Computed values

Q: What does Boltzmann equation in the hybrid HSE06 give for rhombohedral Mo2O3 (space group R-3c) (remark: without scattering by electrons)?
A: The ratio of the best direction's lattice thermal conductivity to the worst's at 300 K by the Boltzmann equation in HSE06 is 1.39, the lattice thermal conductivity in its worst direction at 300 K by the Boltzmann equation in HSE06 is 42.75 W/(m K) and the mean lattice thermal conductivity in HSE06 at 300 K is 48.27 W/(m K).

Q: What does Boltzmann equation in the hybrid HSE06 give for orthorhombic WGd2O6 (space group P2_12_12_1) (remark: without scattering by spins)?
A: The ratio of the best direction's lattice thermal conductivity to the worst's at 300 K by the Boltzmann equation in HSE06 is 1.02, the lattice thermal conductivity in HSE06 at 300 K in the worst direction is 2.95 W/(m K) and the mean lattice thermal conductivity at 300 K by the Boltzmann equation in HSE06 is 2.99 W/(m K).

Q: What does Boltzmann equation in the hybrid HSE06 give for Magnéli phase V4O7 (remark: without scattering by spins)?
A: The ratio of the best direction's lattice thermal conductivity to the worst's at 300 K by the Boltzmann equation in HSE06 is 1.34, the lattice thermal conductivity in its worst direction at 300 K by the Boltzmann equation in HSE06 is 10.34 W/(m K) and the mean lattice thermal conductivity in HSE06 at 300 K is 12.1 W/(m K).

Task: estimate the Boltzmann equation in the hybrid HSE06 result for orthorhombic Y2GeP (space group Cmcm) (remark: without scattering by electrons; metallic, and in good metals electrons carry most of the heat; the lattice part leaves out scattering by electrons, so may be too high).
Answer: ratio of the best direction's lattice thermal conductivity to the worst's at 300 K by the Boltzmann equation in HSE06 3.09, lattice thermal conductivity in its worst direction at 300 K by the Boltzmann equation in HSE06 4.42 W/(m K) and mean lattice thermal conductivity in HSE06 at 300 K 10.2 W/(m K)